Computed values

aqueous conversion of [NbO(O2)(OH)3(H2O)]²⁻ (distorted pentagonal bipyramidal, singlet, ligand bound by 2 O) to [NbO(O2)(OH)3]²⁻ (pentagonal pyramidal, singlet, ligand bound by 2 O), balanced by liquid water; ligand, in any protonation state: peroxide by r²SCAN-D4/SMD//B3LYP-D4 with no outer waters (remark: not checked against measurements) → standard ΔG at 25 °C -4.7 kJ/mol